wurtzite zinc telluride (P63mc) was studied in optB88-vdW, where its elastic constant C33 equals 87.46 GPa, its elastic constant C44 equals 17.65 GPa, its Poisson's ratio (Hill average) equals 0.291, its longitudinal speed of sound in a polycrystal equals 3.680 km/s, its transverse speed of sound in a polycrystal equals 1.999 km/s and its elastic Debye temperature equals 213.8 K. Experimentally, ZnTe (F-43m) has a Poisson's ratio of 0.31, a longitudinal speed of sound of 3.8 km/s (298 K) and a Debye temperature of 223 K. sulfur (S) (P3121) was studied in DFT (r2SCAN), where its elastic constant C33 equals 119.7 GPa, its elastic constant C44 equals 4.89 GPa and its Poisson's ratio (Hill average) equals 0.272. Experiment gives S (amorphous, glassy) a Poisson's ratio of 0.379 (273 K). Within DFT-PBE, w-aluminum nitride is found to have an elastic constant C33 of 358.1 GPa, an elastic constant C44 of 112.7 GPa, a Poisson's ratio (Hill average) of 0.240, a Vickers hardness (empirical estimate) of 18.29 GPa, a longitudinal speed of sound in a polycrystal of 10.54 km/s and a transverse speed of sound in a polycrystal of 6.168 km/s. In the lab, it shows a C33 of 395 GPa (hexagonal, single crystal, 298 K), a C44 of 120 GPa (wurtzite, 300 K), a Poisson's ratio of 0.26, a Knoop hardness of 1230 kgf/mm² (100 g load), a longitudinal speed of sound of 10.45 km/s (ceramic, sintered, 4-6 um grains, 1-2% voids) and a transverse speed of sound of 6333 m/s (wurtzite). Within DFT-PBEsol, CuInC2O6 (R-3) is found to have an elastic constant C33 of 104.9 GPa and an elastic constant C44 of 8.30 GPa. Ta4NbC5 (P-6m2) was studied in DFT (r2SCAN), where its elastic constant C33 equals 773.9 GPa, its elastic constant C44 equals 66.78 GPa, its Poisson's ratio (Hill average) equals 0.307, its longitudinal speed of sound in a polycrystal equals 6.142 km/s, its transverse speed of sound in a polycrystal equals 3.243 km/s and its elastic Debye temperature equals 477.9 K. LiFe2ZnAs2 (P4mm) was studied in DFT-PBE, where its elastic constant C33 equals 179.4 GPa and its elastic constant C44 equals 35.56 GPa. Within DFT-PBEsol, Cu2GaScO4 (P-3m1) is found to have an elastic constant C33 of 440.5 GPa and an elastic constant C44 of 22.88 GPa. Within DFT-PBE, CdHgS2 (P3m1) is found to have an elastic constant C33 of 84.40 GPa, an elastic constant C44 of 13.74 GPa, a Poisson's ratio (Hill average) of 0.358, a longitudinal speed of sound in a polycrystal of 3.538 km/s, a transverse speed of sound in a polycrystal of 1.662 km/s and an elastic Debye temperature of 186.7 K.